DFT results

| crystal | symmetry | system | theory | volume per atom [Å³/atom] |
|---|---|---|---|---|
| NaCaPt₂Cd | Pmmm | - | DFT-r2SCAN | 21.6 |
| BaTl₂Pb | P4/mmm | spin-unpolarized | r²SCAN+rVV10 | 32.1 |
| HfV₂S₄ | P2₁2₁2 | - | DFT-r2SCAN | 18.2 |
| NaF3 | R-3m | - | DFT-PBE | 16.4 |